Calculations on a two-dimensional structure of GST124 (GeSb₂Te₄) (R3m, #160) (1 monolayer) with DFT-LDA yield a theoretical energy band gap of 0.33 eV.

Calculations on 3C-silicon carbide(1 1 0) (7.7 Å slab, dangling bonds saturated with H) with PBE0@PBE yield a theoretical energy band gap of 3.66 eV. Experiment gives bulk SiC (3C, F-43m) a band gap of 2.2 eV (bulk).

Calculations on CoRuNi3Si10 (Imm2) with DFT (PBEsol) yield a theoretical energy band gap of 0.00 eV.

With DFT (PBE), we obtain for HfV3 (Cmmm) a theoretical energy band gap of 0.00 eV.